Simulation summary

Within r²SCAN ΔSCF, a Ga atom (neighbours O at 1.89, 1.90, 1.93 and 2.25 Å; H at 1.62 Å; nearest metal Zn at 2.91 Å; 1.62 Å from the defect) at an O vacancy holding two H (charge 0; as two H on metals; the missing O was bonded to 2 Ga and 1 Zn; nearest metals Ga at 1.7 Å, Zn at 2.6 Å, Ga at 2.6 Å, Ga at 3.1 Å and Ga at 3.1 Å) in non-crystalline In–Ga–Zn oxide with [In]:[Ga]:[Zn] = 1:2:1 (remark: not checked against measurements; a learned potential made the glass; includes a lasting rearrangement of the glass) is found to have a core-level Ga 2p binding-energy shift (relative to its element's mean in the defect-free film) of 0.00 eV.
the transition state of the gas-phase oxidative addition Rh(EtCp) + CH4 → RhH(EtCp)(CH3) (singlet path, step 2 of 2) was studied in ωB97X-D3(BJ), where its C-H distance (bond that the reaction breaks) equals 1.39 Å, its C-H Mayer bond order (bond that the reaction breaks) equals 0.47, its Rh-C distance (bond that the reaction forms) equals 2.16 Å, its Rh-C Mayer bond order (bond that the reaction forms) equals 0.58, its Rh-H distance (bond that the reaction forms) equals 1.60 Å and its Rh-H Mayer bond order (bond that the reaction forms) equals 0.53.
A C vacancy next to vanadium on the Si site in 4H-carborundum (on the hexagonal C and hexagonal Si sites, net moment 1 μB at charge 0 and 0 μB at charge -1) was studied in HISS (remark: the spin is unsure; this method missed its lab check), where its transition level above valence band (0/-1) equals 2.10 eV and its transition level below conduction band (0/-1) equals 1.58 eV.
Within optB88-vdW//rev-vdW-DF2, the surface reaction Ta(CH3O)5(NH2)* → Ta(CH3O)5* + NH2* on the N termination of ε-phase TaN(10-11) (remark: this method puts whole depositions too far uphill) is found to have a reaction energy (each species adsorbed separately) of -2.08 eV.
Within HSE06 on r²SCAN geometries, an O atom (bonded to 2 In and 2 Ga; 2.61 Å from the defect) at interstitial H (charge -1; as H on metal; nearest metals In at 1.8 Å, Ga at 2.5 Å, Zn at 2.7 Å, In at 3.0 Å and Ga at 3.1 Å) in non-crystalline In–Ga–Zn oxide with [In]:[Ga]:[Zn] = 3:2:1 (remark: such values missed their lab check; a learned potential made the glass; usually not the lowest form at this charge; the sign means little, as η is near 1) is found to have a quadrupole coupling C_Q of ¹⁷O of 2.69 MHz.
P on the N site next to Li on the Ga site in GaN (gallium(III) nitride) (charge -2, C3v symmetry, local vibrational mode: the 2nd highest of 7, mostly of atoms other than the defect's Li, 2-fold degenerate) was studied in DFT-r2SCAN (remark: may lie within the host's longitudinal optical band), where its share of the mode's kinetic energy (on an N 1.99 Å from the defect's Li, the highest in share of 3 such) equals 0.25, its share of the mode's kinetic energy (on an N 1.99 Å from the defect's Li, the 2nd highest in share of 3 such) equals 0.23 and its share of the mode's kinetic energy (on an N 1.99 Å from the defect's Li, the 3rd highest in share of 3 such) equals 0.21.
substitutional Sn on the Cu site in amorphous Cu50Zr50 (average over sites) was studied in PBEsol on r²SCAN geometries (remark: not checked against measurements; a learned potential made the glass), where its substitution energy (against bulk Sn and bulk Cu) equals -0.38 eV.
Within r²SCAN+rVV10, the reaction NH3(g) → NH2* + H* (dissociative adsorption; NH2 goes to the In atom and H to the N atom) at two bonded surface atoms (bare In and bare N) on clean InN(11-20) surface (A = 1.40 nm² per surface cell) is found to have a Bader charge of the reacting In atom at the transition state of 1.56 e and a Bader charge of the reacting H atom at the transition state of 0.49 e.